Simulation summary

## Sc3RhGa2 (space group P4/mmm)
r²SCAN results
a: 3.310 Å
unit-cell parameter c: 9.831 Å
density ρ: 5.815 g/cm³
average nearest-neighbor distance: 2.843 Å
minimum distance between any two atoms: 2.801 Å

## AlGaS3 (space group Cc)
r²SCAN results
ΔHf: -1.02 eV per atom

## Rh(0 0 1) surface (space group Fm-3m), film thickness 5.7 Å
LDA results
theoretical Eg: 0.00 eV
experiment: bulk Rh (Fm-3m): band gap = 0 eV (a metal, no gap)

## Y3CuZn2(1 0 1) surface (space group P4/mmm), film thickness 13.2 Å
WC results
remark: doubtful: it includes the strain energy of another functional's geometry
surface formation energy: 1.63 J m⁻²

## L12 TiAl3 (space group Pm-3m), Sn dopant on a Ti site, substitution level 1/8
r²SCAN results
substitution energy E_sub: 3.58 eV

## K2H2MnOF5 (space group P21/m), neutral F vacancy (next to 1 H and 1 Mn), 44-atom cell
revPBE0 results
remark: not the ground state; doubtful: the result may owe much to the strain of another method's geometry
theoretical largest energy gap near the Fermi level: 1.386 eV
theoretical energy of the lowest unoccupied state relative to the highest occupied state: 1.227 eV

## PtCu5(0 0 1) surface (space group P2/m), film thickness 12.5 Å
MEAM (force field) results
surface formation energy: 1.09 J m⁻²

## BaMnPtO6(11-20) surface (space group P312), film thickness 7.7 Å
PBEsol+SOC results
magnetic moment: 0.17 μB per atom

## ordered MgCo2As1.5P0.5 (space group Amm2)
HSE results
D(E) averaged from about 0.4 eV below to about 0.4 eV above EF: 0.277 states/eV per atom
spin polarization ratio near the Fermi energy: 9.47 %
largest local spin magnetic moment μ_spin: 0.912 Bohr magnetons

## CuBiHfS4 (space group Imma), Ti substituting for Hf, 1 in 4
HSE results
theoretical largest energy gap near the Fermi level: 0.910 eV
theoretical energy of the lowest unoccupied state relative to the highest occupied state: 0.910 eV

## Na4InBr5(1 0 0) surface (space group I4/m), film thickness 14.4 Å
HISS+SOC results
theoretical direct gap Eg,dir: 3.225 eV

## Y4BiAs2Se (space group P2/m)
HSE12s results
D(E) averaged from about 0.4 eV below to about 0.4 eV above EF: 0.239 states/eV per atom

## KLi6BiO6 (space group R-3m), Sb dopant on a Bi site, substitution level 1/4
r²SCAN results
substitution energy E_sub: -2.66 eV

## Ni5Si (space group Pmmn), neutral Ni monovacancy (site 2 of 3), 24-site supercell
r²SCAN results
remark: doubtful
total spin magnetic moment of the cell: 5.724 Bohr magnetons

## Zr4VCN4(1 1 0) surface (space group I4mm), film thickness 9.0 Å
r²SCAN+rVV10 results
magnetic moment: 0.21 μB per atom

## HfPdGa2(1 0 0) surface (space group Pnma), film thickness 16.3 Å
GGA-PBEsol results
surface formation energy: 1.98 J m⁻²

## Sc2Rh4ZnAgB (space group I4mm)
HSE results
longitudinal sound speed in the polycrystalline material: 5.215 km/s
polycrystalline transverse sound velocity: 2.519 km/s
θD from the mean sound velocity: 345.7 K

## AgCuHgSiS4 (space group I-4), Sb dopant on a S site, substitution level 1/16
GGA-PBEsol results
theoretical energy of the lowest unoccupied state relative to the highest occupied state: 0.000 eV

## BaCuAlSi2 (space group I-4m2)
r²SCAN results
a: 4.391 Å
unit-cell parameter c: 10.30 Å
density ρ: 4.752 g/cm³
average nearest-neighbor distance: 2.699 Å
minimum distance between any two atoms: 2.512 Å

## Mn3Sn(0001) surface (space group P63/mmc), film thickness 6.4 Å
LDA results
remark: doubtful: it includes the strain energy of another functional's geometry
surface formation energy: 2.27 J m⁻²

## MnFe3(1 1 0) surface (space group P4/mmm), film thickness 7.8 Å
WC results
magnetic moment: 1.96 μB per atom

## Zr2TiSe6 (space group P-31m)
vdW-DF3-opt2 results
ΔHf: -1.28 eV per atom

## LaAu4Ga3 (space group P4/mmm), Pb dopant on a Ga site (5-fold site), substitution level 1/12
HSE results
D(E) averaged from about 0.4 eV below to about 0.4 eV above EF: 0.365 states/eV per atom

## As2S2Se, P substituting for As (site 2 of 2) in a sheet, 1 in 8
WC results
theoretical largest energy gap near the Fermi level: 1.995 eV
theoretical energy of the lowest unoccupied state relative to the highest occupied state: 1.995 eV